DFT results

HSE06 ΔSCF on r2SCAN+rVV10 geometries predicts that a surface Ga atom (bonded to 4 O, and to Cl of the adsorbate; 1.8 Å below the adsorbate-free surface's top heavy atom) beside intact adsorbed SiHCl3 on bare non-crystalline InGaZnO4 (coverage 0.86 per nm²) (remark: its lab check passed, but had no case like this; one small patch, and a learned potential made the glass; partly dissociated, with a bond stretched by over 18%; its calibration, in a metal, may not carry over; at best metastable, as a reacted form is lower) has a core-level Ga 2p3/2 binding energy (from the vacuum level of the adsorbate-free surface, calibrated to one measured line) of 1123.25 eV.